When the gas-phase reaction SiH(CH₃)₃ + HBr → SiBr(CH₃)₃ + H₂ is calculated with ωB97X-D3(BJ), the reaction entropy at 298 K and 1 bar is -26.2 J/(mol K) and the zero-point contribution to the reaction enthalpy is -7.4 kJ/mol.
When a HfO₂(001) thin-film capacitor (polar Pca21 phase, VO₂-terminated SrVO₃(001) electrodes, short-circuited) (8-cation-plane film, cubic perovskite SrVO₃ lattice-matched to the film, atomically abrupt single-domain model, cubic fluorite (Fm-3m) reference for P) is calculated with PBEsol on r2SCAN+rVV10 geometries (remark: the same calculation in HSE06 missed its lab check; the electrode is strained by up to 7.2%; an electrode reconstructed; sensitive to spin), the electron barrier (interface that the polarization points away from) is 2.09 eV, the electron barrier (interface that the polarization points toward) is 2.91 eV, the hole barrier (interface that the polarization points away from) is 2.33 eV and the hole barrier (interface that the polarization points toward) is 1.51 eV.
We ran HSE06 on a defect pair of a La atom occupying an Al lattice site and an Y atom occupying an Al lattice site (LaAl–YAl) in α-Al₂O₃ [R3̄c] (charge +1, spin 1/2, about C1 symmetry, nucleus: Y with 10 O at 2.02 to 3.06 Å, part of the defect, 2.51 Å from the atom with the most spin) (remark: the isotropic part lacks core polarization) and found that its isotropic ⁸⁹Y hyperfine coupling a is 7.62 MHz and its axial ⁸⁹Y hyperfine coupling b (A∥ = a + 2b) is -0.31 MHz.
We ran HSE06 on a defect pair of a Mn atom occupying a Ga lattice site and a Ga-site vacancy (MnGa–VGa) in wurtzite GaN [P6₃mc] (charge -2, spin 3/2, about Cs symmetry, nucleus: N with 1 Mn at 1.72 Å and 2 Ga at 1.94 Å, 1.72 Å from the atom with the most spin) (remark: may be spin-contaminated) and found that its isotropic ¹⁴N hyperfine coupling a is -9.68 MHz, its axial ¹⁴N hyperfine coupling b (A∥ = a + 2b) is -4.32 MHz, its quadrupole coupling eQVzz/h of ¹⁴N is -1.25 MHz, its field-gradient asymmetry η is 0.83, its net spin on the atom (in its Voronoi cell) is -0.364 electrons and its net s spin on the atom (in its PAW sphere) is -0.015 electrons.
When vacant O site near the junction of HfSiO₄ with the (001) surface of Si (0.4 Å into the amorphous HfSiO4 from interface 1, the upper (001) face of Si against HfSiO4, total charge +2, reaction: H in the O vacancy + H on a nearby anion → the vacancy + H2) is calculated with r2SCAN + transition-state theory with a kT/h prefactor (remark: one path at one site in one model; the reactants have a lower arrangement; not checked against measurements), the log10 of the zero-point-corrected forward rate per second (at 125 °C) is 3.2 and the log10 of the zero-point-corrected forward rate per second (at 400 °C) is 7.4.
When a surface Si atom (bonded to H, 2 Si and Ge; 0.7 Å below the adsorbate-free surface's top heavy atom) beside intact adsorbed SiHMe3 on (100)-oriented Si₀.₅Ge₀.₅ with a bare surface (tilted dimers, p(2×2) superstructure) (surface coverage 0.82 nm⁻²) is calculated with PBEsol ΔSCF on r2SCAN+rVV10 geometries (remark: its lab check passed, but had no case like this; one random arrangement of the alloy), the core-level Si 2p3/2 binding energy (from the vacuum level of the adsorbate-free surface, calibrated to one measured line) is 104.73 eV and the core-level Si 2p3/2 binding-energy shift (relative to the substrate's own line) is 0.44 eV.
When the formation of 2 O* from surface-bound O₂ on the (0001) facet of Ru with PF₃ already adsorbed at an areal density of 2.9 nm⁻² (surface cell area 1.02 nm²) is calculated with harmonic transition-state theory on r2SCAN+rVV10//rev-vdW-DF2 (remark: the same calculation in rev-vdW-DF2 missed its lab check on clean surfaces' barriers; any barrier to entering the layer is left out; the saddle is mainly another motion than the bond's breaking), the log10 of the reaction probability per collision from the gas (300 °C, if the layer doesn't block it) is 0.0.
We ran RPBE on an ordered alloy with P on 1 of 16 Mo sites in Mo [Im3̄m] (charge-neutral Mo₁₅P cell with Pm-3m symmetry, uniaxial tensile loading along [100], all other stress components relaxed to zero) (remark: not checked against measurements; earlier instabilities weren't tested) and found that its ideal tensile strength (first peak of the true stress) is 21.7 GPa, its engineering tensile strain at the peak stress is 12.5 % and its change in the ideal tensile strength from the pure host's is -20.9 %.
When Si-doped InN (P63mc, 6.25% of In sites substituted, 2.0×10²¹ cm⁻³) (periodic charge-neutral doping, pristine r2SCAN lattice constants, SOC not included) is calculated with TASK on r2SCAN geometries (remark: not checked against measurements), the Fermi level above the conduction band edge (undoped host with as many electrons in rigid bands) is 2.061 eV and the density of states at the Fermi level (undoped host with as many electrons in rigid bands) is 2.7e+21 per eV per cm³.
When a Co atom occupying a Ge lattice site (CoGe) in rutile GeO₂ [P4₂/mnm] (charge -2, spin 3/2, about D2h symmetry, nucleus: Ge with 6 O at 1.81 to 1.96 Å, 3.4 Å from the atom with the most spin, mean of 4 alike) is calculated with r2SCAN on HSE06 geometries (remark: the isotropic part lacks core polarization), the isotropic ⁷³Ge hyperfine coupling a is -1.23 MHz and the axial ⁷³Ge hyperfine coupling b (A∥ = a + 2b) is -0.07 MHz.
We ran PBEsol on HSE06 geometries on a defect pair of a Hf atom occupying a Si lattice site and a Sn atom occupying a Si lattice site (HfSi–SnSi) in low quartz (SiO₂) (charge -1, spin 1/2, about C1 symmetry, nucleus: O with 2 Si at 1.61 to 1.62 Å, 3.14 Å from the atom with the most spin) (remark: a lower, rearranged state exists) and found that its isotropic ¹⁷O hyperfine coupling a is -39.7 MHz, its axial ¹⁷O hyperfine coupling b (A∥ = a + 2b) is -3.79 MHz, its quadrupole coupling eQVzz/h of ¹⁷O is -5.38 MHz and its net spin on the atom (in its Voronoi cell) is 0.060 electrons.
When Sn on Al's site at the threading screw (c-type) dislocation in AlN [P63mc] (Burgers vector [0001], line along [0001], lowest core structure found, one defect per 10.0 Å of line) is calculated with r²SCAN (remark: this method missed its lab check in Si), the binding energy to the dislocation (positive if they attract, Fermi level 1.18 eV above the valence band) is 1.61 eV and the binding energy to the dislocation (positive if they attract, Fermi level 3.33 eV above the valence band) is 3.53 eV.